Relaxed structures from a DFT study of an As dangling bond (backed by one As, one Ga and one In) near the interface of Al2O3 on As-terminated In0.5Ga0.5As(001)

They can include metastable forms and reference structures, such as a clean host or a free molecule. Learned potentials proposed many of the starting structures, and made any amorphous part.

A reaction's end (Al58As56ClGa24H5In24O82), relaxed in r2SCAN:
250
Lattice="11.849 0 0 0 11.7451 0 -0.5169 -0.4714 31.2563" pbc="T T T"
As 7.821 2.336 0.076
As 4.159 4.577 0.12
H 8.293 0.205 0.205
As 9.693 3.972 0.203
As 1.861 1.664 0.331
H 5.205 5.667 0.388
As 8.151 7.51 0.378
O 8.561 11.007 0.364
As 0.507 6.223 0.529
As 3.651 9.641 0.581
In 1.136 8.669 0.926
In 11.511 2.485 1.476
In 5.762 8.362 1.616
As 10.051 8.617 1.569
In 5.629 2.859 1.715
Ga 2.493 5.43 1.731
Ga 8.698 5.523 1.831
Ga 2.676 11.626 1.751
Ga 8.941 10.707 2.354
As 3.997 6.978 3.113
As 9.948 1.073 3.153
As 4.141 1.26 3.181
As 1.213 3.924 3.203
As 1.314 10.067 3.187
As 7.201 4.203 3.283
As 9.846 7.06 3.413
As 6.99 9.825 3.437
Ga 8.599 2.624 4.63
Ga 2.734 8.579 4.584
Ga 2.667 2.624 4.682
In 5.513 5.593 4.738
In 11.709 5.622 4.656
In 11.519 11.424 4.719
In 5.602 11.564 4.787
Ga 8.415 8.426 4.894
As 9.972 4.175 6.062
As 1.388 7.128 6.127
As 1.323 1.135 6.153
As 7.283 1.223 6.187
As 3.994 4.068 6.195
As 9.916 9.948 6.183
As 4.016 10.018 6.17
As 7.097 6.98 6.31
In 11.575 2.696 7.552
Ga 2.67 5.61 7.609
Ga 8.592 5.555 7.641
In 11.575 8.517 7.633
Ga 8.63 11.475 7.637
In 5.65 2.659 7.665
In 5.591 8.589 7.71
Ga 2.662 11.448 7.663
As 4.052 1.174 9.119
As 9.998 1.223 9.052
As 7.236 4.14 9.134
As 1.302 4.157 9.067
As 4.009 7.056 9.105
As 9.952 7.057 9.095
As 1.307 9.994 9.126
As 7.249 10.055 9.116
Ga 2.694 2.703 10.528
Ga 8.645 2.678 10.532
In 5.622 5.632 10.589
In 11.54 5.586 10.57
Ga 2.669 8.506 10.58
Ga 8.615 8.581 10.567
In 5.679 11.505 10.631
In 11.583 11.523 10.556
As 1.314 1.288 11.999
As 7.292 1.298 12.041
As 1.274 7.057 12.033
As 7.222 7.123 12.019
As 4.096 9.945 12.009
As 9.997 10.07 12.032
As 4.043 4.135 12.058
As 9.991 4.086 12.058
Ga 2.727 11.505 13.316
Ga 8.588 5.613 13.402
Ga 8.7 -0.114 13.488
Ga 2.609 5.57 13.495
In 11.586 8.583 13.509
In 11.621 2.697 13.616
In 5.728 2.76 13.564
In 5.682 8.553 13.616
As 4.077 1.169 14.798
As 1.35 10.179 14.823
As 3.939 7.02 14.945
As 9.895 7.065 14.854
As 7.348 10.196 14.894
As 7.253 4.342 15.059
As 10.067 1.252 15.154
As 1.33 4.158 15.151
Ga 8.719 8.703 16.305
Ga 2.79 8.791 16.26
Ga 2.728 2.437 16.431
In 5.575 11.482 16.381
Ga 8.647 2.86 16.46
In 11.474 5.731 16.452
In 5.476 5.657 16.596
In -0.146 11.444 16.646
As 0.693 7.911 17.493
As 6.519 7.933 17.5
H 8.379 0.269 17.745
As 2.076 0.506 17.809
As 7.277 1.31 17.78
As 4.516 3.444 17.77
As 10.573 9.387 17.922
As 4.586 9.544 17.85
As 9.942 4.492 18.217
H 1.006 7.598 18.943
Al 2.99 4.006 19.431
O 9.637 -0.213 19.716
O 1.394 4.725 19.715
Al -0.175 3.795 19.826
O 6.867 5.946 19.805
O 0.005 2.01 19.95
Al 8.621 5.758 19.927
Al 6.91 7.904 19.887
Al 1.569 1.097 20.088
O 6.945 9.687 20.131
Al 7.485 1.786 20.197
O 4.572 0.427 20.272
O 8.762 7.532 20.386
Al 10.421 1.082 20.486
O 9.157 2.369 20.495
O 3.817 5.231 20.523
Al 8.357 10.713 20.496
O 2.732 2.545 20.642
Al 5.668 10.905 20.636
Al 4.518 2.051 20.692
O 6.131 2.863 20.674
Al 5.471 5.815 20.863
O 7.171 0.215 20.978
Al 2.123 5.915 21.009
O 5.458 7.585 21.072
O 1.145 -0.053 21.309
O 2.638 7.591 21.382
O 11.14 3.951 21.537
O 8.756 5.013 21.55
O 0.388 6.473 21.567
Al 9.855 8.299 21.637
O -0.308 8.969 21.858
O 9.123 9.911 21.87
Al 9.36 3.382 21.975
Al 4.142 8.403 21.98
O 4.766 10.113 22.003
O 10.506 0.756 22.26
O 4.429 2.739 22.445
Al 6.201 3.392 22.429
O 1.971 4.807 22.446
O 6.265 5.2 22.381
Al 1.089 7.924 22.378
Al 0.645 10.478 22.404
O 7.817 2.611 22.605
Al 0.177 5.061 22.584
Al 2.701 3.237 22.691
Al 7.97 5.961 22.864
O 9.297 7.231 22.976
O 1.943 9.467 23.021
Al 9.737 10.862 23.234
Al 11.41 1.842 23.34
O 1.23 2.451 23.288
O 10.127 3.036 23.623
Al 4.83 11.061 23.565
O 5.922 0.84 23.707
O 4.111 7.812 23.68
O 11.411 10.805 23.859
O 8.5 0.07 24.023
Al 7.521 1.534 23.976
O 3.564 0.598 24.057
O 1.252 7.35 24.067
O 7.103 7.064 24.243
O 6.139 3.261 24.277
O 8.373 4.917 24.308
O 11.441 5.241 24.268
Al 4.652 2.038 24.371
O 6.165 10.104 24.379
O 3.218 3.385 24.545
Al 2.594 8.645 24.543
O 9.054 9.484 24.519
Al 8.825 7.76 24.629
Al 5.391 7.277 24.75
O 3.788 10.055 24.824
Al 9.985 4.323 24.851
O -0.068 1.475 25.048
Al 6.702 4.797 24.991
Al 7.744 10.514 25.005
Al 1.505 2.483 25.171
O 5.103 5.573 25.182
Al 0.85 6.1 25.293
Al -0.156 -0.227 25.474
Al 3.031 -0.197 25.611
Al 3.619 4.705 25.722
O 7.945 1.769 25.752
O 2.524 6.009 25.896
O 1.387 10.83 25.897
O 9.567 7.081 26.009
Al 5.324 9.94 25.987
O 2.474 1.408 26.207
O 4.955 2.095 26.188
O 0.991 3.837 26.161
O 5.329 8.175 26.275
O 2.261 8.537 26.3
O 9.907 3.521 26.411
O 10.327 0.068 26.573
Al 9.581 1.713 26.579
Al 6.583 2.511 26.617
O 6.865 4.273 26.643
O 7.107 10.309 26.632
O 4.432 11.246 26.828
O 0.346 6.773 26.861
Al 10.673 7.621 27.238
O 11.207 9.327 27.268
Al 1.175 9.669 27.318
Al 3.514 2.167 27.447
O 3.534 3.972 27.367
Al 2.179 7.08 27.43
Al 1.105 3.775 27.915
Al 5.245 7.724 28.01
Al 6.81 5.019 28.235
O 3.861 6.647 28.223
Al 10.662 10.809 28.218
O 9.373 2.049 28.33
O 6.887 2.216 28.29
Al 9.703 3.81 28.26
Al 7.667 10.158 28.323
O 0.545 11.275 28.318
O 6.652 6.743 28.387
O 1.865 2.253 28.497
Al 4.774 -0.31 28.581
O 1.835 8.56 28.642
O 8.403 8.636 28.567
O 11.364 4.188 28.666
O 8.509 5.063 28.674
O 1.719 5.384 28.659
O 4.775 9.271 28.729
O 8.996 11.289 28.714
O 4.467 1.526 28.839
O 10.407 6.849 28.84
Al 3.644 4.994 28.892
O 6.525 -0.361 29.001
Al 7.982 1.006 29.076
O 5.439 4.329 29.097
Al 8.5 6.979 29.11
O 3.045 11.168 29.136
Al 1.617 0.591 29.268
Al -0.038 5.786 29.38
Al 3.142 9.408 29.494
Al 5.682 2.611 29.571
Cl 10.909 9.873 30.446
H 8.893 10.398 31.14

A reaction's end (Al58As56ClGa24H5In24O82), relaxed in r2SCAN:
250
Lattice="11.849 0 0 0 11.7451 0 -0.5169 -0.4714 31.2563" pbc="T T T"
As 1.189 1.028 0.221
As 4.103 4.659 0.209
As 7.863 1.969 0.252
As 10.549 4.754 0.417
As 7.827 7.463 0.352
H 5.187 5.697 0.467
As 0.624 6.352 0.592
As 3.359 9.336 0.593
As 9.182 9.468 0.664
In 11.73 2.734 1.616
In 5.586 8.619 1.647
Ga 2.634 11.468 1.598
In 5.658 2.868 1.672
In 11.639 8.572 1.759
Ga 8.889 5.787 1.91
Ga 8.363 11.633 1.885
Ga 2.581 5.566 1.969
As 4.049 1.277 3.064
As 9.997 1.311 3.118
As 7.288 4.317 3.166
As 1.289 10.119 3.245
As 4.052 7.104 3.255
As 7.056 10.089 3.319
As 1.312 4.064 3.39
As 10.005 7.317 3.437
Ga 8.615 2.764 4.61
Ga 2.77 2.668 4.729
In 5.646 5.663 4.737
Ga 2.675 8.613 4.681
In 11.508 11.564 4.688
In 5.537 11.655 4.742
In 11.615 5.695 4.768
Ga 8.537 8.714 4.808
As 7.263 1.318 6.132
As 9.948 4.222 6.146
As 1.339 1.236 6.159
As 4.092 4.158 6.203
As 1.359 7.17 6.202
As 7.206 7.179 6.203
As 4.002 10.104 6.178
As 9.958 10.133 6.224
In 11.604 2.767 7.594
Ga 2.719 5.67 7.622
Ga 8.603 5.71 7.632
Ga 8.608 11.616 7.639
In 5.7 2.738 7.688
In 11.583 8.634 7.663
In 5.631 8.673 7.668
Ga 2.668 11.541 7.673
As 4.076 1.259 9.122
As 10.005 1.311 9.076
As 1.341 4.234 9.084
As 7.266 4.259 9.129
As 4.057 7.141 9.089
As 9.969 7.162 9.113
As 1.328 10.09 9.149
As 7.261 10.145 9.107
Ga 2.721 2.772 10.545
Ga 8.67 2.789 10.539
In 11.589 -0.144 10.578
In 5.64 5.713 10.602
In 11.567 5.673 10.568
Ga 2.705 8.583 10.572
Ga 8.623 8.674 10.577
In 5.695 11.582 10.634
As 1.337 1.356 12.011
As 7.318 1.378 12.033
As 1.309 7.133 12.027
As 7.246 7.197 12.031
As 4.124 10.013 12.011
As 4.071 4.205 12.07
As 10.027 4.171 12.065
As 10.015 10.136 12.051
Ga 2.748 -0.184 13.32
Ga 8.614 5.681 13.414
Ga 8.715 -0.043 13.494
Ga 2.63 5.638 13.499
In 11.611 8.639 13.517
In -0.204 2.767 13.624
In 5.755 2.819 13.572
In 5.702 8.617 13.624
As 4.106 1.217 14.797
As 1.381 10.228 14.828
As 3.963 7.08 14.948
As 9.926 7.117 14.871
As 7.37 10.255 14.9
As 7.287 4.393 15.067
As 10.093 1.31 15.154
As 1.358 4.221 15.158
Ga 2.815 8.839 16.276
Ga 8.742 8.758 16.311
In 5.592 -0.22 16.394
Ga 2.762 2.493 16.424
Ga 8.676 2.905 16.475
In 11.497 5.774 16.476
In -0.121 -0.251 16.64
In 5.493 5.698 16.589
As 0.717 7.959 17.504
As 6.551 7.958 17.505
H 8.417 0.293 17.734
As 2.105 0.553 17.792
As 7.314 1.334 17.783
As 4.563 3.481 17.751
As 10.598 9.44 17.925
As 4.627 9.575 17.866
As 9.982 4.499 18.236
H 1.03 7.654 18.955
Al 3.03 3.971 19.434
O 9.662 -0.223 19.744
O 1.432 4.692 19.731
O 6.9 5.917 19.809
Al -0.147 3.783 19.851
Al 6.944 7.874 19.891
O 0.024 2.001 19.96
Al 8.652 5.725 19.955
Al 1.59 1.092 20.08
O 6.984 9.655 20.147
Al 7.515 1.76 20.204
O 4.592 0.387 20.297
O 8.795 7.504 20.386
Al 10.448 1.07 20.515
O 9.177 2.355 20.525
O 3.853 5.194 20.532
Al 8.388 10.688 20.514
O 2.777 2.515 20.631
Al 5.7 10.87 20.644
Al 4.542 2.001 20.746
O 6.154 2.816 20.708
Al 5.503 5.778 20.867
O 7.197 0.188 20.982
Al 2.164 5.878 21.016
O 5.49 7.55 21.071
O 1.135 -0.069 21.282
O 2.672 7.561 21.359
O 11.174 3.919 21.572
O 8.768 4.973 21.579
O 0.427 6.428 21.576
Al 9.871 8.265 21.648
O -0.284 8.932 21.819
O 9.144 9.882 21.895
Al 9.385 3.35 22.02
Al 4.174 8.372 21.975
O 4.826 10.073 22.025
O 10.517 0.76 22.293
Al 1.121 7.907 22.335
O 6.276 5.157 22.391
Al 0.66 10.449 22.372
O 4.449 2.704 22.475
Al 6.231 3.346 22.461
O 2.03 4.802 22.477
Al 0.229 5.025 22.614
O 7.854 2.572 22.665
Al 2.745 3.233 22.738
Al 7.96 5.912 22.892
O 9.298 7.184 22.973
O 1.99 9.458 22.96
Al 11.445 1.851 23.346
O 1.264 2.459 23.285
Al 9.753 10.828 23.26
Al 4.889 11.025 23.586
O 5.958 0.809 23.709
O 10.164 3.043 23.678
O 4.127 7.761 23.669
O 11.43 10.728 23.834
Al 7.551 1.483 24.03
O 1.257 7.391 24.044
O 8.54 0.019 24.105
O 3.607 0.561 24.082
O 6.144 3.216 24.304
O -0.364 5.229 24.296
O 7.107 7.043 24.253
Al 4.692 1.992 24.408
O 8.357 4.879 24.354
O 6.227 10.104 24.437
Al 2.623 8.651 24.503
O 3.249 3.326 24.593
Al 8.844 7.693 24.63
O 9.104 9.415 24.555
Al 5.391 7.213 24.752
O 3.845 10.008 24.806
Al 10.004 4.347 24.9
O 0.023 1.383 24.995
Al 6.698 4.715 25.058
Al 7.811 10.436 25.096
Al 1.552 2.39 25.189
O 5.102 5.519 25.227
Al 0.798 6.217 25.284
Al -0.111 -0.296 25.439
Al 3.081 -0.26 25.617
O 7.94 1.701 25.835
Al 3.595 4.664 25.761
O 1.441 10.751 25.822
O 2.443 5.923 25.91
O 9.652 6.914 25.932
Al 5.379 9.863 26.014
O 5 2 26.233
O 0.991 3.66 26.23
O 2.516 1.324 26.253
O 5.299 8.1 26.284
O 2.309 8.475 26.256
O 9.893 3.498 26.449
O 10.395 0.084 26.55
Al 9.585 1.681 26.635
Al 6.597 2.412 26.747
O 6.847 4.184 26.715
O 7.181 10.073 26.704
O 0.307 6.802 26.883
O 4.452 11.139 26.851
O 11.236 9.336 27.132
Al 10.538 7.678 27.247
Al 1.213 9.614 27.257
O 3.589 3.91 27.398
Al 2.16 7.059 27.402
Al 3.552 2.099 27.474
Al 1.104 3.65 27.948
Al 5.156 7.665 28.008
Al 10.746 10.801 28.144
O 3.816 6.556 28.22
O 8.766 8.326 28.208
O 0.636 11.233 28.239
Al 9.708 3.781 28.28
Al 6.766 4.892 28.311
O 9.388 2.021 28.393
O 6.935 2.205 28.444
O 6.566 6.658 28.391
Al 7.839 9.943 28.413
Al 4.805 -0.427 28.597
O 1.92 2.187 28.576
O 1.855 8.517 28.59
O 9.076 11.219 28.622
O 11.37 4.157 28.688
O 8.508 5.072 28.703
O 1.744 5.235 28.728
O 4.491 1.425 28.849
O 4.758 9.195 28.782
O 6.581 -0.424 28.873
Al 3.636 4.911 28.942
O 10.697 6.889 28.992
Al 7.996 0.86 29.119
Al 8.245 6.904 29.119
O 5.437 4.2 29.233
O 3.084 11.105 29.224
Al 1.66 0.521 29.289
Al 0.123 5.652 29.463
H 10.793 7.726 29.551
Al 3.108 9.337 29.562
Al 5.669 2.431 29.702
Cl 11.014 9.549 30.143
O 7.714 9.561 30.267
H 7.093 10.236 30.587

A reaction's end (Al58As56ClGa24H5In24O82), relaxed in HSE06:
250
Lattice="11.849 0 0 0 11.7451 0 -0.5169 -0.4714 31.2563" pbc="T T T"
H 4.844 11.14 0.059
As 1.021 0.863 0.243
As 7.97 2.155 0.208
As 4.13 4.717 0.198
As 8.142 7.75 0.245
As 10.669 4.852 0.393
H 5.225 5.759 0.385
As 0.646 6.539 0.489
As 3.456 9.356 0.636
As 9.587 9.711 0.771
In 0.019 2.829 1.57
In 5.791 8.672 1.561
Ga 2.634 11.495 1.629
Ga 8.548 0.167 1.739
In 5.707 2.965 1.667
Ga 2.612 5.735 1.878
Ga 9.01 5.923 1.852
In 11.666 8.546 2.046
As 4.155 1.296 3.027
As 10.151 1.441 3.121
As 7.388 4.409 3.108
As 7.348 10.16 3.128
As 4.197 7.183 3.183
As 1.461 4.143 3.327
As 1.407 10.138 3.323
As 10.11 7.189 3.592
Ga 8.716 2.852 4.59
In 5.742 11.662 4.618
Ga 2.892 2.719 4.686
In 5.738 5.718 4.695
Ga 2.845 8.654 4.686
In 11.61 11.633 4.686
In 11.765 5.615 4.84
Ga 8.68 8.744 4.794
As 1.446 1.303 6.136
As 7.36 1.366 6.086
As 4.19 10.164 6.129
As 4.201 4.21 6.174
As 10.048 4.218 6.198
As 1.483 7.203 6.183
As 7.291 7.231 6.176
As 10.068 10.188 6.212
Ga 8.695 -0.084 7.621
In 11.702 2.765 7.629
Ga 2.82 5.707 7.616
Ga 8.693 5.759 7.62
In 11.692 8.665 7.634
Ga 2.801 11.592 7.62
In 5.791 2.771 7.654
In 5.736 8.705 7.666
As 4.172 1.307 9.106
As 10.087 1.325 9.091
As 1.426 4.274 9.079
As 7.344 4.293 9.107
As 4.155 7.179 9.085
As 10.066 7.212 9.095
As 1.438 10.135 9.101
As 7.349 10.187 9.098
Ga 2.798 2.807 10.539
Ga 8.739 2.821 10.534
In -0.169 -0.14 10.566
In 5.772 -0.13 10.619
In 5.72 5.735 10.593
In 11.641 5.707 10.556
Ga 2.785 8.622 10.555
Ga 8.71 8.713 10.569
As 1.397 1.388 11.999
As 7.377 1.41 12.03
As 1.373 7.173 12.012
As 7.315 7.232 12.016
As 4.199 10.053 12
As 4.142 4.241 12.066
As 10.092 4.213 12.056
As 10.096 10.165 12.054
Ga 2.806 -0.152 13.309
Ga 8.665 5.712 13.413
Ga 8.773 -0.017 13.492
Ga 2.684 5.673 13.491
In -0.178 8.653 13.52
In -0.159 2.792 13.611
In 5.805 2.841 13.57
In 5.763 8.643 13.608
As 4.146 1.253 14.799
As 1.433 10.254 14.817
As 4.019 7.121 14.937
As 9.979 7.144 14.878
As 7.413 10.277 14.898
As 1.387 4.256 15.144
As 7.319 4.424 15.062
As 10.135 1.346 15.153
Ga 8.788 8.786 16.316
Ga 2.856 8.866 16.274
In 5.629 -0.193 16.378
Ga 2.781 2.531 16.416
Ga 8.704 2.939 16.48
In 11.528 5.791 16.49
In -0.077 -0.226 16.611
In 5.517 5.723 16.583
As 0.749 7.986 17.488
As 6.578 7.98 17.507
H 8.427 0.334 17.737
As 2.133 0.574 17.783
As 7.318 1.369 17.769
As 4.567 3.516 17.756
As 10.651 9.477 17.914
As 4.678 9.603 17.855
As 9.988 4.509 18.238
H 1.076 7.697 18.939
Al 3.006 3.949 19.445
O 9.592 -0.237 19.734
O 1.405 4.661 19.747
O 6.871 5.909 19.822
Al -0.166 3.74 19.857
Al 6.909 7.852 19.907
O -0.01 1.953 19.959
Al 8.625 5.719 19.968
Al 1.563 1.044 20.082
Al 7.457 1.744 20.203
O 6.932 9.622 20.192
O 4.519 0.349 20.309
O 8.772 7.492 20.387
Al 10.394 1.047 20.5
O 9.128 2.334 20.515
Al 8.326 10.675 20.517
O 2.742 2.49 20.644
O 3.817 5.167 20.557
Al 5.624 10.826 20.641
O 6.083 2.79 20.706
Al 4.49 1.955 20.768
Al 5.468 5.755 20.874
O 7.121 0.168 20.954
Al 2.127 5.841 21.043
O 5.446 7.52 21.087
O 1.129 -0.131 21.282
O 2.633 7.518 21.413
O 11.134 3.876 21.569
O 8.732 4.959 21.589
O 0.391 6.391 21.592
Al 9.836 8.25 21.655
O -0.315 8.887 21.862
O 9.133 9.878 21.87
Al 9.331 3.325 22.004
Al 4.136 8.322 22.017
O 4.722 10.041 22.02
O 10.496 0.731 22.273
O 6.235 5.126 22.395
Al 1.08 7.848 22.398
Al 0.639 10.402 22.385
O 4.403 2.648 22.496
Al 6.17 3.326 22.457
O 1.975 4.749 22.488
O 7.786 2.548 22.633
Al 0.179 4.986 22.612
Al 2.703 3.189 22.746
Al 7.917 5.892 22.909
O 9.258 7.166 22.969
O 1.921 9.393 23.042
Al 9.729 10.838 23.23
Al 11.402 1.821 23.344
O 1.229 2.408 23.305
Al 4.777 10.971 23.595
O 5.887 0.743 23.75
O 10.099 2.992 23.651
O 4.099 7.733 23.721
O 11.403 10.742 23.836
O 8.461 0.022 24.002
Al 7.465 1.482 24.012
O 3.536 0.508 24.13
O 1.24 7.275 24.087
O 7.079 7.041 24.233
O 6.111 3.155 24.303
O 11.436 5.16 24.294
Al 4.629 1.935 24.429
O 8.312 4.847 24.364
O 6.105 9.992 24.368
O 9.029 9.436 24.497
O 3.215 3.3 24.598
Al 8.792 7.715 24.605
Al 2.575 8.568 24.568
Al 5.386 7.203 24.794
Al 9.954 4.278 24.877
O 3.757 9.972 24.874
Al 7.688 10.445 24.931
O -0.051 1.399 25.027
Al 6.67 4.645 25.081
Al 1.509 2.391 25.199
O 5.106 5.487 25.246
Al 0.833 6.034 25.306
Al -0.144 -0.292 25.437
Al 3.029 -0.296 25.705
O 7.887 1.662 25.806
Al 3.604 4.612 25.789
O 2.494 5.906 25.927
O 9.57 6.97 25.927
O 1.359 10.751 25.945
Al 5.307 9.868 26.023
O 4.929 1.984 26.246
O 0.979 3.719 26.202
O 2.447 1.315 26.263
O 5.32 8.098 26.328
O 2.219 8.44 26.317
O 9.856 3.436 26.421
O 10.313 0.013 26.511
Al 9.523 1.635 26.602
O 7.097 10.256 26.56
Al 6.543 2.347 26.742
O 6.805 4.111 26.729
O 0.309 6.666 26.883
O 4.405 11.112 26.937
Al 10.617 7.526 27.187
O 11.155 9.225 27.206
Al 1.133 9.566 27.34
O 3.496 3.859 27.43
Al 2.14 6.984 27.449
Al 3.483 2.043 27.51
Al 1.085 3.661 27.947
Al 5.197 7.616 28.057
Al 10.593 10.735 28.058
O 3.816 6.527 28.243
Al 7.675 10.051 28.216
Al 9.672 3.717 28.259
Al 6.74 4.838 28.335
O 9.341 1.955 28.355
O 6.866 2.095 28.425
O 6.577 6.571 28.429
O 8.328 8.481 28.358
O 0.426 11.123 28.364
O 1.81 2.132 28.572
O 1.738 8.411 28.647
O 11.333 4.1 28.654
O 8.444 4.906 28.748
O 1.669 5.272 28.702
O 9.002 11.161 28.663
O 10.311 6.716 28.755
O 4.686 9.128 28.818
Al 4.719 11.251 28.786
O 4.404 1.389 28.888
Al 3.591 4.892 28.95
O 6.569 11.247 28.921
Al 8.428 6.87 29.035
Al 7.964 0.832 29.141
O 2.876 10.999 29.098
O 5.387 4.133 29.21
Al 1.52 0.46 29.296
Al -0.108 5.729 29.312
Al 3.019 9.253 29.542
Al 5.618 2.394 29.673
Cl 10.613 9.319 30.337
O 4.858 -0.441 30.777
H 5.778 -0.465 31.074
